Relaxed structures from a DFT study of Cu(hfac)(vtms) adsorbed on Al-terminated θ-CuAl2(001) precovered with 13.7 H per nm²

They can include metastable forms and reference structures, such as a clean host or a free molecule. Learned potentials proposed many of the starting structures, and made any amorphous part.

A slab (Al80C10Cu31F6H38O2Si), relaxed in rev-vdW-DF2 with the first 60 atoms held:
168
Lattice="13.5152 0 0 0 13.5152 0 0 0 27.5" pbc="T T F"
Al 2.275 0.068 6
Al 5.474 0.428 6
Al 13.447 2.275 6
Al 3.131 2.635 6
Al 7.681 2.771 6
Al 10.88 3.131 6
Al 5.338 4.978 6
Al 8.537 5.338 6
Al 13.087 5.474 6
Al 2.771 5.834 6
Al 10.744 7.681 6
Al 0.428 8.041 6
Al 4.978 8.177 6
Al 8.177 8.537 6
Al 2.635 10.384 6
Al 5.834 10.744 6
Al 10.384 10.88 6
Al 0.068 11.24 6
Al 8.041 13.087 6
Al 11.24 13.447 6
Cu 0 0 7.218
Cu 9.461 1.352 7.218
Cu 5.406 2.703 7.218
Cu 1.352 4.055 7.218
Cu 10.812 5.406 7.218
Cu 6.758 6.758 7.218
Cu 2.703 8.109 7.218
Cu 12.164 9.461 7.218
Cu 8.109 10.812 7.218
Cu 4.055 12.164 7.218
Al 3.987 0.924 8.435
Al 7.186 1.284 8.435
Al 11.736 1.419 8.435
Al 1.419 1.779 8.435
Al 9.393 3.627 8.435
Al 12.591 3.987 8.435
Al 3.627 4.122 8.435
Al 6.826 4.482 8.435
Al 1.284 6.33 8.435
Al 4.482 6.69 8.435
Al 9.033 6.826 8.435
Al 12.232 7.186 8.435
Al 6.69 9.033 8.435
Al 9.889 9.393 8.435
Al 0.924 9.529 8.435
Al 4.122 9.889 8.435
Al 12.096 11.736 8.435
Al 1.779 12.096 8.435
Al 6.33 12.232 8.435
Al 9.529 12.591 8.435
Cu 0 0 9.653
Cu 9.461 1.352 9.653
Cu 5.406 2.703 9.653
Cu 1.352 4.055 9.653
Cu 10.812 5.406 9.653
Cu 6.758 6.758 9.653
Cu 2.703 8.109 9.653
Cu 12.164 9.461 9.653
Cu 8.109 10.812 9.653
Cu 4.055 12.164 9.653
Al 8.336 8.463 10.722
Al 11.18 13.431 10.713
Al 2.252 13.509 10.735
Al 5.49 0.379 10.825
Al 7.697 2.826 10.785
Al 5.362 4.971 10.848
Al 8.515 5.336 10.833
Al 13.08 5.495 10.816
Al 0.435 8.003 10.786
Al 4.929 8.152 10.797
Al 2.683 10.356 10.836
Al 10.344 10.836 10.834
Al 0.133 11.211 10.79
Al 8.088 13.043 10.82
Al 13.442 2.328 10.859
Al 3.201 2.891 10.899
Al 10.87 3.15 10.876
Al 2.771 5.845 10.912
Al 5.807 10.767 10.854
Al 10.9 7.66 11.001
H 2.683 1.393 11.519
Cu -0.001 0.1 12.096
Cu 9.46 1.384 12.118
Cu 5.398 2.589 12.14
Cu 10.758 5.409 12.125
Cu 6.695 6.702 12.092
Cu 2.66 8.083 12.136
Cu 8.055 10.789 12.134
Cu 4.04 12.149 12.102
Cu 1.362 4.091 12.166
Cu 12.093 9.582 12.174
Al 6.585 9.007 12.723
Al 11.867 11.977 12.796
Al 7.191 1.022 12.865
Al 11.766 1.455 13.041
Al 1.714 12.16 13.012
Al 8.982 6.816 13.124
Al 0.986 9.596 13.09
H 5.522 3.795 13.188
Al 12.674 4.161 13.164
Al 4.178 0.778 13.328
Al 9.505 3.6 13.352
Al 1.497 6.273 13.418
Al 4.529 7.017 13.437
Al 3.766 9.971 13.367
Al 1.136 1.931 13.487
Al 3.59 3.83 13.469
H 8.756 10.982 13.542
H 7.839 3.858 13.628
H 13.46 7.054 13.602
H 12.85 9.163 13.553
Al 10.061 9.739 13.618
Al 5.993 11.849 13.566
H 3.965 5.434 13.703
H 5.296 9.217 13.694
H 2.572 1.065 13.754
H 9.181 8.281 13.932
H 12.112 2.824 13.998
Al 6.961 5.236 14.027
Al 11.9 6.545 13.966
H 10.672 12.221 13.99
H 6.959 13.24 13.959
Al 9.781 0.204 14.247
H 11.326 0.863 14.645
H 12.617 5.07 14.64
H 8.484 6.02 14.578
H 3.328 3.212 14.913
H 9.983 3.352 14.872
O 4.851 0.677 14.962
H 0.585 1.995 14.994
H 1.917 6.155 14.962
H 4.644 7.456 14.971
H 10.462 10.053 15.139
O 3.971 10.362 15.129
Cu 1.987 10.951 15.139
H 11.23 7.298 15.193
H 6.149 5.039 15.378
C 5.157 11.199 15.42
F 6.715 9.298 15.528
H 8.956 13.51 15.585
H 0.466 8.248 15.938
H 13.044 11.223 15.907
H 0.386 12.865 15.993
C 4.559 0.061 16.103
C 6.183 10.367 16.208
C 0.413 11.792 16.22
C 4.708 12.267 16.368
F 7.239 11.164 16.524
H 12.54 8.994 16.685
F 2.74 1.392 16.829
C 13.505 8.51 16.899
C 1.327 11.257 17.113
C 4.003 1 17.164
H 3.268 8.519 17.158
F 4.755 2.112 17.286
H 13.289 7.559 17.412
F 5.7 9.852 17.363
H 4.449 11.928 17.373
H 2.053 11.962 17.541
Si 1.137 9.561 17.947
C 2.796 8.719 18.131
F 3.92 0.421 18.388
H 2.667 7.753 18.645
H 3.497 9.321 18.727
H 12.903 10.387 19.529
C 0.374 9.911 19.629
H 0.245 8.973 20.192
H 1.013 10.577 20.228

A slab (Al80C10Cu31F6H38O2Si), relaxed in rev-vdW-DF2 with the first 60 atoms held:
168
Lattice="13.5152 0 0 0 13.5152 0 0 0 27.5" pbc="T T F"
Al 2.275 0.068 6
Al 5.474 0.428 6
Al 13.447 2.275 6
Al 3.131 2.635 6
Al 7.681 2.771 6
Al 10.88 3.131 6
Al 5.338 4.978 6
Al 8.537 5.338 6
Al 13.087 5.474 6
Al 2.771 5.834 6
Al 10.744 7.681 6
Al 0.428 8.041 6
Al 4.978 8.177 6
Al 8.177 8.537 6
Al 2.635 10.384 6
Al 5.834 10.744 6
Al 10.384 10.88 6
Al 0.068 11.24 6
Al 8.041 13.087 6
Al 11.24 13.447 6
Cu 0 0 7.218
Cu 9.461 1.352 7.218
Cu 5.406 2.703 7.218
Cu 1.352 4.055 7.218
Cu 10.812 5.406 7.218
Cu 6.758 6.758 7.218
Cu 2.703 8.109 7.218
Cu 12.164 9.461 7.218
Cu 8.109 10.812 7.218
Cu 4.055 12.164 7.218
Al 3.987 0.924 8.435
Al 7.186 1.284 8.435
Al 11.736 1.419 8.435
Al 1.419 1.779 8.435
Al 9.393 3.627 8.435
Al 12.591 3.987 8.435
Al 3.627 4.122 8.435
Al 6.826 4.482 8.435
Al 1.284 6.33 8.435
Al 4.482 6.69 8.435
Al 9.033 6.826 8.435
Al 12.232 7.186 8.435
Al 6.69 9.033 8.435
Al 9.889 9.393 8.435
Al 0.924 9.529 8.435
Al 4.122 9.889 8.435
Al 12.096 11.736 8.435
Al 1.779 12.096 8.435
Al 6.33 12.232 8.435
Al 9.529 12.591 8.435
Cu 0 0 9.653
Cu 9.461 1.352 9.653
Cu 5.406 2.703 9.653
Cu 1.352 4.055 9.653
Cu 10.812 5.406 9.653
Cu 6.758 6.758 9.653
Cu 2.703 8.109 9.653
Cu 12.164 9.461 9.653
Cu 8.109 10.812 9.653
Cu 4.055 12.164 9.653
Al 2.309 0.156 10.726
Al 7.659 2.857 10.672
Al 13.141 5.55 10.708
Al 4.982 8.261 10.714
Al 8.31 8.458 10.706
Al 10.995 3.06 10.755
Al 8.52 5.37 10.849
Al 10.407 10.948 10.767
Al 8.039 13.062 10.793
Al 11.241 13.437 10.833
Al 5.401 0.419 10.881
Al 0.044 2.236 10.903
Al 3.127 2.674 10.898
Al 5.298 4.94 10.866
Al 2.724 5.826 10.873
Al 10.926 7.601 10.944
Al 0.418 8.056 10.851
Al 2.656 10.386 10.888
Al 5.828 10.788 10.892
Al 0.064 11.26 10.874
Cu 13.488 0.021 12.139
Cu 9.467 1.268 12.076
Cu 5.342 2.686 12.149
Cu 10.711 5.343 12.102
Cu 6.744 6.647 12.123
Cu 2.658 8.104 12.134
Cu 12.178 9.529 12.109
Cu 8.071 10.738 12.106
Cu 1.35 4.071 12.161
Cu 4.115 12.138 12.175
Al 7.164 1.199 12.818
Al 9.147 3.544 12.783
Al 9.853 9.226 12.813
Al 12.588 3.996 12.916
Al 4.428 6.632 12.883
Al 6.583 8.925 12.856
Al 1.815 12.181 12.938
Al 11.704 1.322 13.176
Al 0.952 9.492 13.161
H 8.191 11.883 13.229
Al 3.503 3.833 13.439
Al 1.431 6.257 13.429
Al 8.869 6.554 13.389
Al 12.254 11.707 13.409
Al 4.248 0.809 13.482
Al 1.146 1.89 13.505
Al 6.487 4.487 13.481
H 11.5 5.306 13.492
Al 3.87 9.919 13.459
Al 6.281 11.958 13.51
H 13.251 6.647 13.609
H 10.555 11.958 13.647
H 2.58 1.044 13.722
H 6.789 0.07 13.993
H 12.007 2.817 14
H 8.077 3.847 14.018
H 3.995 5.443 13.998
H 9.378 8.149 13.987
Al 12.426 8.057 14.026
H 5.417 9.249 14.008
H 1.332 10.953 14.028
Al 9.651 13.327 14.033
H 11.182 0.585 14.626
H 0.403 8.749 14.641
H 3.239 3.185 14.886
H 8.806 5.979 14.883
H 12.683 11.461 14.935
H 4.717 0.609 14.999
H 0.556 1.996 14.989
H 6.027 4.651 15.008
H 1.832 6.149 14.979
H 3.341 10.08 14.966
H 6.156 11.365 14.989
H 11.421 7.856 15.242
H 8.873 13.211 15.415
H 8.062 8.208 15.601
H 5.335 7.124 15.87
H 9.077 10.418 15.976
F 11.439 4.194 16.136
H 4.868 8.732 16.506
C 8.073 8.591 16.635
C 5.201 7.721 16.789
C 8.691 9.833 16.82
H 7.525 5.433 17.193
Cu 9.976 8.367 17.193
F 0.738 10.065 17.162
O 10.494 6.498 17.337
C 11.89 4.616 17.355
H 4.392 7.249 17.368
F 13.176 4.223 17.462
C 11.701 6.143 17.471
C 12.829 6.946 17.684
O 11.719 9.076 17.712
H 8.549 10.407 17.742
H 0.285 6.469 17.776
Si 6.812 7.745 17.767
C 12.744 8.341 17.816
C 7.33 5.981 18.128
C 0.523 9.132 18.117
F 1.622 8.342 18.172
F 11.172 3.97 18.295
H 6.527 5.454 18.667
H 8.244 5.932 18.736
H 6.294 9.775 19.131
C 6.635 8.75 19.341
F 0.415 9.77 19.303
H 7.586 8.813 19.893
H 5.896 8.285 20.011

A slab (Al80C10Cu31F6H38O2Si), relaxed in rev-vdW-DF2 with the first 60 atoms held:
168
Lattice="13.5152 0 0 0 13.5152 0 0 0 27.5" pbc="T T F"
Al 2.275 0.068 6
Al 5.474 0.428 6
Al 13.447 2.275 6
Al 3.131 2.635 6
Al 7.681 2.771 6
Al 10.88 3.131 6
Al 5.338 4.978 6
Al 8.537 5.338 6
Al 13.087 5.474 6
Al 2.771 5.834 6
Al 10.744 7.681 6
Al 0.428 8.041 6
Al 4.978 8.177 6
Al 8.177 8.537 6
Al 2.635 10.384 6
Al 5.834 10.744 6
Al 10.384 10.88 6
Al 0.068 11.24 6
Al 8.041 13.087 6
Al 11.24 13.447 6
Cu 0 0 7.218
Cu 9.461 1.352 7.218
Cu 5.406 2.703 7.218
Cu 1.352 4.055 7.218
Cu 10.812 5.406 7.218
Cu 6.758 6.758 7.218
Cu 2.703 8.109 7.218
Cu 12.164 9.461 7.218
Cu 8.109 10.812 7.218
Cu 4.055 12.164 7.218
Al 3.987 0.924 8.435
Al 7.186 1.284 8.435
Al 11.736 1.419 8.435
Al 1.419 1.779 8.435
Al 9.393 3.627 8.435
Al 12.591 3.987 8.435
Al 3.627 4.122 8.435
Al 6.826 4.482 8.435
Al 1.284 6.33 8.435
Al 4.482 6.69 8.435
Al 9.033 6.826 8.435
Al 12.232 7.186 8.435
Al 6.69 9.033 8.435
Al 9.889 9.393 8.435
Al 0.924 9.529 8.435
Al 4.122 9.889 8.435
Al 12.096 11.736 8.435
Al 1.779 12.096 8.435
Al 6.33 12.232 8.435
Al 9.529 12.591 8.435
Cu 0 0 9.653
Cu 9.461 1.352 9.653
Cu 5.406 2.703 9.653
Cu 1.352 4.055 9.653
Cu 10.812 5.406 9.653
Cu 6.758 6.758 9.653
Cu 2.703 8.109 9.653
Cu 12.164 9.461 9.653
Cu 8.109 10.812 9.653
Cu 4.055 12.164 9.653
Al 7.686 2.87 10.686
Al 10.976 3.062 10.705
Al 13.497 2.283 10.844
Al 3.138 2.576 10.834
Al 5.345 4.979 10.847
Al 8.53 5.451 10.833
Al 0.381 7.959 10.821
Al 4.987 8.221 10.794
Al 8.095 13.036 10.816
Al 11.241 13.386 10.823
Al 2.274 0.029 10.893
Al 5.455 0.393 10.864
Al 2.762 5.84 10.877
Al 10.866 7.671 10.915
Al 8.257 8.479 10.876
Al 2.642 10.404 10.857
Al 5.805 10.748 10.897
Al 10.369 10.836 10.871
Al 0.062 11.255 10.87
Al 13.072 5.394 10.98
Cu 9.511 1.305 12.068
Cu 5.44 2.677 12.13
Cu 1.421 4.07 12.135
Cu 10.775 5.37 12.074
Cu 6.769 6.74 12.106
Cu 2.688 8.142 12.083
Cu 12.156 9.519 12.135
Cu 8.072 10.681 12.106
Cu 0.017 13.512 12.131
Cu 4.051 12.166 12.161
H 12.252 4.996 12.645
Al 7.22 1.178 12.817
Al 9.274 3.612 12.758
Al 11.788 1.439 13.071
Al 3.687 4.128 13.096
Al 4.463 6.726 13.078
Al 0.956 9.5 13.074
Al 1.329 1.797 13.191
Al 6.652 8.989 13.188
H 8.202 11.843 13.182
Al 1.462 6.36 13.338
Al 4.274 0.839 13.418
Al 6.567 4.545 13.377
H 9.908 5.337 13.438
Al 9.955 9.549 13.367
Al 3.82 10.001 13.428
Al 12.305 11.729 13.409
Al 6.277 11.984 13.381
H 13.26 6.687 13.51
Al 1.899 12.418 13.452
H 10.614 12.114 13.58
H 9.752 7.819 13.713
H 11.894 2.952 13.821
H 8.054 3.735 13.81
H 2.82 1.65 13.925
Al 8.399 6.852 13.926
H 5.155 9.042 13.946
H 1.214 10.923 13.906
H 6.827 0.03 13.985
Al 13.329 3.885 13.975
Al 12.483 8.06 14.102
Al 9.789 13.484 14.096
H 11.314 0.722 14.586
H 0.543 2.336 14.62
H 0.49 8.754 14.587
O 7.502 8.433 14.778
H 6.076 11.229 14.772
H 4.751 0.566 14.919
H 1.834 6.371 14.883
H 9.995 10.102 14.868
H 3.22 10.164 14.909
H 2.047 13.052 14.922
H 12.702 11.536 14.951
O 6.647 4.917 15.16
Cu 4.577 5.247 15.187
H 13.111 4.712 15.316
H 11.654 7.755 15.419
H 8.955 13.347 15.44
C 7.745 5.784 15.591
F 9.227 3.857 15.787
H 6.067 2.338 15.963
H 2.721 2.471 15.96
C 7.134 8.122 16.053
C 8.756 4.977 16.404
C 7.244 6.865 16.503
H 2.344 5.041 16.594
F 5.405 9.65 16.618
F 9.833 5.755 16.687
C 3.274 5.562 16.838
F 7.475 10.337 16.814
H 3.195 6.655 16.879
C 6.669 9.264 16.932
C 5.946 2.189 17.046
C 2.83 2.277 17.038
H 5.884 1.104 17.225
H 2.831 1.184 17.166
C 4.383 4.884 17.293
H 6.849 2.569 17.543
H 1.938 2.678 17.543
F 8.254 4.548 17.6
H 7.029 6.651 17.55
Si 4.41 3.031 17.712
H 5.208 5.497 17.677
F 6.654 8.894 18.235
C 4.428 2.962 19.591
H 4.428 1.915 19.931
H 5.327 3.447 20
H 3.546 3.459 20.021

A slab (Al80Cu30H25), relaxed in rev-vdW-DF2 with the first 60 atoms held:
135
Lattice="13.5152 0 0 0 13.5152 0 0 0 27.5" pbc="T T F"
Al 2.275 0.068 6
Al 5.474 0.428 6
Al 13.447 2.275 6
Al 3.131 2.635 6
Al 7.681 2.771 6
Al 10.88 3.131 6
Al 5.338 4.978 6
Al 8.537 5.338 6
Al 13.087 5.474 6
Al 2.771 5.834 6
Al 10.744 7.681 6
Al 0.428 8.041 6
Al 4.978 8.177 6
Al 8.177 8.537 6
Al 2.635 10.384 6
Al 5.834 10.744 6
Al 10.384 10.88 6
Al 0.068 11.24 6
Al 8.041 13.087 6
Al 11.24 13.447 6
Cu 0 0 7.218
Cu 9.461 1.352 7.218
Cu 5.406 2.703 7.218
Cu 1.352 4.055 7.218
Cu 10.812 5.406 7.218
Cu 6.758 6.758 7.218
Cu 2.703 8.109 7.218
Cu 12.164 9.461 7.218
Cu 8.109 10.812 7.218
Cu 4.055 12.164 7.218
Al 3.987 0.924 8.435
Al 7.186 1.284 8.435
Al 11.736 1.419 8.435
Al 1.419 1.779 8.435
Al 9.393 3.627 8.435
Al 12.591 3.987 8.435
Al 3.627 4.122 8.435
Al 6.826 4.482 8.435
Al 1.284 6.33 8.435
Al 4.482 6.69 8.435
Al 9.033 6.826 8.435
Al 12.232 7.186 8.435
Al 6.69 9.033 8.435
Al 9.889 9.393 8.435
Al 0.924 9.529 8.435
Al 4.122 9.889 8.435
Al 12.096 11.736 8.435
Al 1.779 12.096 8.435
Al 6.33 12.232 8.435
Al 9.529 12.591 8.435
Cu 0 0 9.653
Cu 9.461 1.352 9.653
Cu 5.406 2.703 9.653
Cu 1.352 4.055 9.653
Cu 10.812 5.406 9.653
Cu 6.758 6.758 9.653
Cu 2.703 8.109 9.653
Cu 12.164 9.461 9.653
Cu 8.109 10.812 9.653
Cu 4.055 12.164 9.653
Al 7.65 2.787 10.709
Al 10.974 3.065 10.733
Al 5.235 5.005 10.69
Al 8.493 5.289 10.739
Al 8.32 8.511 10.698
Al 3.122 2.555 10.81
Al 0.392 7.961 10.838
Al 4.973 8.236 10.757
Al 8.092 13.036 10.808
Al 11.246 13.369 10.815
Al 2.29 0.01 10.899
Al 5.44 0.384 10.872
Al 13.499 2.282 10.853
Al 2.681 5.864 10.886
Al 10.943 7.657 10.931
Al 2.655 10.398 10.888
Al 5.823 10.788 10.899
Al 10.386 10.844 10.879
Al 0.09 11.243 10.873
Al 13.069 5.394 10.985
Cu 9.512 1.27 12.075
Cu 5.415 2.605 12.103
Cu 1.425 4.052 12.134
Cu 10.728 5.347 12.124
Cu 6.809 6.721 12.074
Cu 2.724 8.114 12.119
Cu 8.105 10.713 12.108
Cu 0.049 13.502 12.127
Cu 12.183 9.522 12.157
Cu 4.09 12.151 12.205
H 12.236 4.941 12.623
Al 7.216 1.135 12.832
Al 9.227 3.522 12.832
Al 6.564 8.972 12.846
Al 9.049 7.069 12.87
Al 3.739 4.128 13.028
Al 6.619 4.508 13.024
Al 4.525 6.607 13.006
Al 11.81 1.418 13.058
Al 0.986 9.47 13.107
Al 1.354 1.785 13.208
H 8.242 11.854 13.203
Al 9.997 9.748 13.446
Al 12.385 11.731 13.427
Al 1.926 12.392 13.447
Al 4.287 0.821 13.492
Al 1.608 6.285 13.454
Al 3.877 9.943 13.451
Al 6.31 11.933 13.489
H 10.686 12.101 13.535
H 10.111 5.79 13.552
H 13.391 6.634 13.554
H 11.903 2.922 13.818
H 1.277 10.886 13.948
H 6.841 0.025 14.013
H 2.84 1.669 13.957
Al 13.329 3.868 13.97
H 8.045 4.044 14
H 9.404 8.169 14.049
H 5.4 9.205 14.026
Al 12.511 7.986 14.059
Al 9.826 13.437 14.079
H 11.34 0.692 14.568
H 0.558 2.334 14.629
H 0.478 8.725 14.612
H 2.071 13.055 14.905
H 4.812 0.667 14.997
H 2.014 6.194 15.001
H 3.337 10.086 14.956
H 10.047 10.279 14.954
H 6.18 11.339 14.966
H 12.75 11.571 14.978
H 13.059 4.708 15.289
H 11.586 7.671 15.31
H 8.994 13.303 15.422
